compound, symmetry, case, method, remark, result
α-cristobalite SiO2(101) with 4.9 single silanols per nm², -, "surface O atom (bonded to 2 Si, and to Zr of the adsorbate; 1.3 Å below the adsorbate-free surface's top heavy atom) beside intact adsorbed ZrBr4, coverage 0.61 per nm²", r²SCAN on r²SCAN+rVV10 geometries, -, Bader effective charge of oxygen in the ground state -1.61 e; Bader charge of O with the core hole (hole charge included) -0.92 e
corundum (Al₂O₃), -, "As substituting for O, charge +1, atom: O with 3 Al at 1.87 to 2.16 Å and 1 As at 1.98 Å, 2.0 Å from the defect", DFT-r2SCAN, -, ground-state partial charge on oxygen from Bader analysis -1.47 e; change in O Bader charge relative to the perfect crystal 0.20 e
monoclinic HfO₂, #14, "Cu substituting for Hf, charge -3, atom: O with 3 Hf at 2.04 to 2.15 Å, 3.1 Å from the defect", DFT-r2SCAN, -, ground-state partial charge on oxygen from Bader analysis -1.31 e; change in O Bader charge relative to the perfect crystal 0.05 e
bare (100)-oriented silicon surface with asymmetric dimers in a primitive (2×2) pattern, -, "O atom (bonded to S, and to Si of the surface) of intact adsorbed SOCl2, surface coverage 0.85 nm⁻²", r²SCAN on r²SCAN+rVV10 geometries, "at best metastable, as a reacted form is lower; a bond of the surface opens; less sure, as electrons probably drifted into a level that the hole pulls down", Bader charge of O with the core hole (hole charge included) -0.84 e; change in adsorbate Bader electron population from the ground state to the core-hole state (overestimates electron transfer) 0.42
amorphous InGaZnO4 with 6.9 OH per nm², -, "surface O atom (bonded to H and Ga, and to Zr of the adsorbate; donating an H bond to O; 1.1 Å below the adsorbate-free surface's top heavy atom) beside intact adsorbed ZrCp(NMe2)3, coverage 0.86 per nm²", r²SCAN on r²SCAN+rVV10 geometries, "one small patch, and a learned potential made the glass; the surface is metastable, as it has a lower form; at best metastable, as a reacted form is lower", Bader effective charge of oxygen in the ground state -1.36 e; Bader charge of O with the core hole (hole charge included) -0.91 e